Simulation summary

Si3Ge2Sn (space group Imm2), neutral Si-on-Sn antisite, 30-atom cell by HSE06@PBE => calculated largest gap near E<sub>F</sub> 0.794 eV, calculated energy separation between the highest filled and lowest empty states 0.794 eV
anatase titanium dioxide, (110) slab, slab thickness = 6.7 Å by r²SCAN => E<sub>vac</sub> − E<sub>CBM</sub> 4.23 eV; vs measured: TiO2 (anatase, I41/amd): electron affinity = 3.9 eV
ZrTiH<sub>4</sub> (zirconium titanium hydride) (space group C2/m, monoclinic), Bi<sub>Zr</sub> center, 1/4 substitution by MS2 => near-Fermi-level density of states (DOS, window half-width ≈ 0.4 eV) 0.354 states/eV per atom
LiCrPBr (space group P3m1, trigonal), (11-20) slab, slab thickness = 7.0 Å by PBE => E<sub>vac</sub> − E<sub>CBM</sub> 4.36 eV
In<sub>2</sub>Ga<sub>3</sub>N<sub>5</sub> (indium gallium nitride) (space group C2, monoclinic) by PBEsol (remark: doubtful) => orientationally averaged electronic relative permittivity ε<sub>r</sub>,∞ 7.570, orientationally averaged refractive index in the long-wavelength limit 2.751
Ni<sub>2</sub>Au<sub>3</sub>Al<sub>3</sub> intermetallic (space group P4mm, tetragonal), (110) slab, slab thickness = 6.9 Å by PBEsol => electron work function 4.75 eV
CoAuSb<sub>4</sub> (cobalt gold antimonide) (space group P2/m, monoclinic) by PBEsol => cell volume per atom 22.6 Å^3/atom
PdAu<sub>3</sub> intermetallic, (111) film, around 9 Å in thickness by vdW-DF-cx (remark: doubtful) => near-Fermi-level density of states (DOS, window half-width ≈ 0.2 eV) 0.366 states/eV per atom
CdPTe3 (space group R-3) by rev-vdW-DF2 => unit-cell edge length a 7.090 Å, c lattice constant 20.73 Å, volumetric mass density 5.811 g/cm3, mean nearest-neighbour (NN) spacing 2.546 Å, average interlayer spacing 6.908 Å
Ir<sub>2</sub>GeSi (space group P2<sub>1</sub>, monoclinic), (100) slab, slab thickness = 9.7 Å by PBE => mean nearest-neighbour (NN) spacing 2.485 Å, slab thickness between the outermost nuclei 8.197 Å, smallest interatomic separation 2.390 Å
B2 ruthenium aluminide (space group Pm-3m, cubic), (110) slab, slab thickness = 4.2 Å by PBE => near-Fermi-level density of states (DOS, window half-width ≈ 0.2 eV) 1.560 states/eV per atom
B2 cesium bromide by PET-OMAD-S (machine-learned potential) => arithmetic mean of the Voigt and Reuss shear moduli 9.07 GPa, polycrystalline Young's modulus (Hill) 22.76 GPa, single-crystal elastic constant C11 30.14 GPa, single-crystal elastic constant C12 8.05 GPa, single-crystal elastic constant C44 7.95 GPa, ν<sub>H</sub> 0.254; vs measured: shear modulus = 8.8 GPa, Young's modulus = 23.4 GPa (polycrystal, 220 K, Hill average computed from single-crystal elastic constants), C11 = 31 GPa (single crystal, 293 K, ultrasonic), C12 = 8 GPa (CsCl type), C44 = 7.49 GPa (cubic, single crystal, 298 K), Poisson's ratio = 0.263 (298 K, adiabatic, Hill average of single-crystal elastic constants, ultrasonic)
Sn<sub>2</sub>SSe (space group R-3m, rhombohedral), (11-20) slab, slab thickness = 8.3 Å by PBEsol => E<sub>vac</sub> − E<sub>CBM</sub> 3.84 eV
Pb<sub>2</sub>STe (space group R-3m, rhombohedral), (11-20) slab, slab thickness = 4.4 Å by r²SCAN => mean nearest-neighbour (NN) spacing 2.795 Å, slab thickness between the outermost nuclei 2.225 Å, smallest interatomic separation 2.711 Å
anti-CdI2-type Ti2O (space group P-3m1), (11-20) surface, 4.5 Å film by PBE => mean nearest-neighbour (NN) spacing 1.990 Å, slab thickness between the outermost nuclei 2.813 Å, smallest interatomic separation 1.936 Å
2H-SnS2 (space group P-3m1), sheet, 1 layer by r²SCAN => VBM depth below vacuum 7.08 eV; vs measured: SnS2 (P-3m1): ionisation energy = 6.44 eV (single crystal, 300 K, slight surface contamination, possible band bending, XPS)
Sc2TiSiO7 (space group Cm), (010) surface, 8.7 Å film by PBEsol => E<sub>vac</sub> − E<sub>CBM</sub> 2.54 eV
Cu<sub>10</sub>Hg<sub>2</sub>Sb<sub>4</sub>S<sub>13</sub> (space group I-42m, tetragonal), Ca<sub>Cu</sub> center (site 1 of 3), 1/10 substitution by PET-OMAD-S (machine-learned potential) => ΔE<sub>sub</sub> -2.97 eV
MoRuP (molybdenum ruthenium phosphide) (space group P-62m, hexagonal) by PET-OMat-S (machine-learned potential) => cell volume per atom 13.7 Å^3/atom
AgTa<sub>2</sub>Sb<sub>3</sub> (silver tantalum antimonide) (space group P-4m2, tetragonal), neutral v<sub>Ag</sub> center, relative to the pure elements, supercell of 24 atoms by PET-OMat-S (machine-learned potential) => E<sub>f</sub> 0.14 eV
WP2 (space group C2/m), (100) surface, 7.4 Å film by PBEsol => mean nearest-neighbour (NN) spacing 2.413 Å, slab thickness between the outermost nuclei 5.706 Å, smallest interatomic separation 2.266 Å
Te<sub>6</sub>O<sub>11</sub>Br<sub>2</sub> (space group Cmcm, orthorhombic), S<sub>Br</sub> center, 1/4 substitution by r2SCAN+rVV10 => cell spin magnetic moment 1 Bohr magnetons, maximum local spin moment 0.704 Bohr magnetons
SnSi<sub>2</sub>Ge<sub>2</sub> (space group Cm, monoclinic) by LDA (remark: doubtful: it includes the strain energy of another functional's geometry) => E<sub>mix</sub> (ref. SnGe<sub>4</sub> and SnSi<sub>4</sub>, both C2/m) 13.43 meV/atom
MgBeZn4Se6 (space group P3m1), In substituting for Zn (site 1 of 4), 1 in 12 by PBEsol (remark: doubtful: the moment doesn't fit the electron count, so bands are partly filled on this k-mesh) => cell spin magnetic moment 0.875 Bohr magnetons, maximum local spin moment 0.203 Bohr magnetons
VCoSi (space group F-43m), (110) surface, 3.8 Å film by PBE => mean nearest-neighbour (NN) spacing 2.198 Å, slab thickness between the outermost nuclei 1.935 Å, smallest interatomic separation 2.134 Å
YB4 (space group P4/mbm), (100) surface, 14.2 Å film by r²SCAN => near-Fermi-level density of states (DOS, window half-width ≈ 0.2 eV) 0.211 states/eV per atom
WMoGeSi3 (space group Cm), Ga substituting for Ge, 25% Ga by LDA => near-Fermi-level density of states (DOS, window half-width ≈ 0.4 eV) 0.222 states/eV per atom
SnGeSTe (space group R3m), (11-20) surface, 4.2 Å film by PBEsol => calculated VBM–CBM gap 1.00 eV
Sn3Si5 (space group P-43m) by HSE06 => calculated largest gap near E<sub>F</sub> 1.016 eV, calculated energy separation between the highest filled and lowest empty states 1.016 eV
WMoS<sub>4</sub> (tungsten molybdenum sulfide) (space group Pmmn, orthorhombic) by PBE+D3(BJ) => cell volume per atom 17.3 Å^3/atom
HfZrCN (space group R3m), (11-20) surface, 6.5 Å film by PBEsol => surface energy per unit area 3.36 J/m2
BaH2 (space group Pnma) by HSE06@PBE => calculated VBM–CBM gap 3.80 eV